Crystal & Symmetry & Case & Theory & Remark & Result \\
\hline
triclinic NbMo3Se6Te2 & P1 & Te-site Br (Br_Te) (next to 1 Mo and 2 Nb), sublattice concentration 1/4 & HSE12s & doubtful: the average over energy may be far from the value at the Fermi level itself, and can even change the other way & density of states within about 0.4 eV of the Fermi energy 0.151 states/eV per atom \\
tetragonal Cu3AuIn8 & P422 & - & r2SCAN & - & density of states within about 0.4 eV of the Fermi energy 0.326 states/eV per atom; formation energy referenced to the I4/mcm phases of AuIn2 and CuIn2 -4.492 meV atom⁻¹ \\